Calculations on Zr₃Fe₂Pd (space group P4/mmm, tetragonal) with DFT-r2SCAN yield a ⟨q_Bader⟩(Zr) of 1.30 e, a ⟨q_Bader⟩(Fe) of -1.24 e and a ⟨q_Bader⟩(Pd) of -1.41 e.

With r2SCAN+rVV10, we obtain for Cs₂CaZnBi₂ (space group Ibam, orthorhombic) a ⟨q_Bader⟩(Cs) of 0.66 e, a ⟨q_Bader⟩(Ca) of 1.33 e, a ⟨q_Bader⟩(Zn) of 0.22 e and a ⟨q_Bader⟩(Bi) of -1.44 e.

With r2SCAN+rVV10, we obtain for CsTlSnSe₃ (space group C2/m, monoclinic) a ⟨q_Bader⟩(Cs) of 0.81 e, a ⟨q_Bader⟩(Tl) of 0.56 e, a ⟨q_Bader⟩(Sn) of 1.24 e and a ⟨q_Bader⟩(Se) of -0.87 e.

Calculations on Ca2Ni6AlSi (space group R-3) with DFT-r2SCAN yield a ⟨q_Bader⟩(Ca) of 1.38 e, a ⟨q_Bader⟩(Ni) of -0.73 e, a ⟨q_Bader⟩(Al) of 1.50 e and a ⟨q_Bader⟩(Si) of 0.10 e.